At the PBE+D3(BJ) level, an Al$_{2}$CuAg(0 1 0) slab (Cm, No. 8) (slab thickness = 8.9 Å) (remark: doubtful) shows a density of states within about 0.2 eV of the Fermi level of 0.299 states/eV per atom.